Computed values

HSE gives the Be_B–V_N pair in boron nitride (F-43m) (charge +1, spin 1/2, about C3v symmetry, nucleus: B with 4 N at 1.52 to 1.59 Å, 2.58 Å from the atom with the most spin, mean of 6 alike) a ¹¹B quadrupolar coupling constant CQ of 0.54 MHz, a η of 0.88, a spin-up minus spin-down electron count in the atom's Voronoi cell of 0.002 electrons and a l = 1 component of the spin population in the atom's PAW sphere of 0.001 electrons.
r2SCAN on HSE06 geometries predicts that the B_Si–Na_i pair in alpha-quartz silicon dioxide (charge -1, spin 1/2, about C1 symmetry, nucleus: B with 4 O at 1.44 to 1.51 Å, part of the defect, 5.3 Å from the atom with the most spin) (remark: this charge is never the stable one) has a ¹¹B quadrupolar coupling constant CQ of -0.73 MHz and a spin-up minus spin-down electron count in the atom's Voronoi cell of 0.000 electrons.
r2SCAN on HSE06 geometries predicts that the Al_Si–B_C pair in 4H-silicon carbide (4H polytype, charge -1, spin 1/2, on the hexagonal site of Si and the quasi-cubic site of C, about Cs symmetry, nucleus: B with 3 Si at 1.91 Å and 1 Al at 2.12 Å, part of the defect and with the most spin) has a ¹¹B quadrupolar coupling constant CQ of 2.18 MHz and a spin-up minus spin-down electron count in the atom's Voronoi cell of 0.464 electrons.
r2SCAN on HSE06 geometries gives As on Ga's site next to B on Ga's site in zinc-blende GaAs (F-43m) (charge +1, spin 1/2, about Cs symmetry, nucleus: B with 4 As at 2.13 to 2.16 Å, part of the defect, 2.13 Å from the atom with the most spin) a ¹¹B quadrupolar coupling constant CQ of -0.13 MHz and a spin-up minus spin-down electron count in the atom's Voronoi cell of 0.023 electrons.